Computed values

crystal  space group  theory  remark  energy of formation [eV/atom]
Ca2Os2Ge2C  C2/m  HSE06  -  -0.42
YAs2P  Pm, monoclinic  HSE06  doubtful: it includes the strain energy of another functional's geometry  -0.86
LiGaC (lithium gallium carbide)  F-43m, cubic  PBEsol  doubtful: two programs disagree under PBEsol  0.11
Na3Au2Br  P4/mmm  r²SCAN  -  -0.74
MgGeN2  I-42d, tetragonal  PBEsol  -  -0.65
Ga3AlP2As2  Amm2  PET-OMat-S (machine-learned potential)  -  -0.41
ordered Si0.375Ge0.625  Amm2, orthorhombic  PBEsol  -  0.01
RuCoAl  Cmcm  HSE06  -  -0.45
Al2In3N2As3  R3m, rhombohedral  r2SCAN+SOC  doubtful: it includes the strain energy of another functional's geometry  -0.21
Ge2MgS2Te  P3m1, trigonal  PET-OMAD-S (machine-learned potential)  -  -0.50
ordered Mg0.25Cd0.25Hg0.5Te  Cm, monoclinic  PBEsol  -  -0.37
ordered SrNiRuSi0.5Ge1.5  C2, monoclinic  PET-OMat-S (machine-learned potential)  -  -0.52